cubic MgZrRhZn (F4̄3m), (110) facet, 6.8 Å thick film by r²SCAN → work function φ 3.93 eV
monoclinic HgSn₃SbAs (P2₁/m), (100) facet, 8.7 Å thick film by BEEF-vdW → work function φ 4.32 eV
tetragonal SrZn₂InGa (I4mm), (100) facet, 8.8 Å thick film by r²SCAN → work function φ 3.56 eV
hexagonal FrSnAs (P6₃mc), (101̄0) facet, 14.6 Å thick film by BEEF-vdW → work function φ 3.13 eV
tetragonal SrMgZn (P4/nmm), (101) facet, 7.9 Å thick film by PBEsol → work function φ 3.41 eV
Ru4FeIr4 (I4/mmm), (101) surface, 6.8 Å film by r²SCAN (remark: doubtful) → work function φ 4.98 eV
La2Sc, (110) film, about 10 Å thick, with Ag for the outermost La by HISS → work function φ 3.42 eV
monoclinic Sc₆As₅Se (C2/m), (010) facet, 11.5 Å thick film by r²SCAN+rVV10+SOC → work function φ 4.04 eV
monoclinic VNiGe (P2₁/m), (110) facet, 11.3 Å thick film by r²SCAN+rVV10 → work function φ 4.23 eV
YIrSi3 (I4mm), (100) surface, 4.2 Å film by HSE06 → work function φ 4.42 eV
orthorhombic ordered BaSn₀.₅Ge₀.₅ (Amm2), (010) facet, 7.7 Å thick film by r²SCAN → work function φ 3.18 eV
cubic Mg₂Rh₆C (Fm3̄m), (111) facet, 9.0 Å thick film by r²SCAN → work function φ 4.66 eV
tetragonal Ag₇Cu (P4/mmm), (110) facet, 10.1 Å thick film by PBEsol → work function φ 4.37 eV
tetragonal La₃Co₂Si₂N₃ (I4/mmm), (100) facet, 7.5 Å thick film by r²SCAN → work function φ 2.76 eV
trigonal Ir₂Pt (P3̄m1), (0001) facet, 20.0 Å thick film by rev-vdW-DF2 → work function φ 5.89 eV
cubic TiNb₂Sn (F4̄3m), (110) facet, 4.6 Å thick film by r²SCAN → work function φ 4.22 eV
tetragonal SrMnRhGe₂ (I4̄m2), (100) facet, 8.2 Å thick film by r²SCAN → work function φ 3.65 eV
tetragonal SrMgAu₅ (I4̄m2), (100) facet, 14.3 Å thick film by rev-vdW-DF2 → work function φ 4.72 eV
TaRu3Ge2, (101) film, about 11 Å thick (on the ordered crystal's own axes) by PBEsol → work function φ 4.64 eV
rhombohedral Ni₂CuGe₄ (R3̄m), (101̄1) facet, 9.8 Å thick film by PBEsol → work function φ 4.67 eV
rhombohedral ZnMoF₆ (R3̄), (112̄0) facet, 10.4 Å thick film by PBEsol → work function φ 5.58 eV
trigonal HfTiN (P3m1), (112̄0) facet, 9.3 Å thick film by r²SCAN+SOC → work function φ 3.18 eV
trigonal Ti₂V₄W₃ (P3̄m1), (101̄0) facet, 11.3 Å thick film by PBEsol → work function φ 3.86 eV
monoclinic La₆NSe₃S₂ (C2/m), (010) facet, 12.3 Å thick film by PBEsol → work function φ 2.71 eV
tetragonal Zr₄VN₄ (I4/m), (110) facet, 9.8 Å thick film by r²SCAN → work function φ 2.53 eV
hexagonal RuIr (P6̄m2), (112̄0) facet, 5.4 Å thick film by HSE12s → work function φ 4.73 eV
tetragonal SrAg₄ (I4/mmm), (100) facet, 4.3 Å thick film by v2-sregTM (remark: doubtful) → work function φ 3.97 eV
tetragonal CaLa₂Pt₂ (P4/mbm), (100) facet, 7.9 Å thick film by MS-B86bl → work function φ 2.57 eV
RuNi2Cu (P-6m2), (11-20) surface, 3.8 Å film by r²SCAN (remark: doubtful) → work function φ 4.27 eV
Sr2Pt2In (C2/c), (010) surface, 11.9 Å film by r²SCAN+SOC → work function φ 3.02 eV
Ni2AgCuAl6 (P3m1), (11-20) surface, 6.2 Å film by r²SCAN → work function φ 4.62 eV
TaSe₂, 2D sheet by HISS → work function φ 5.69 eV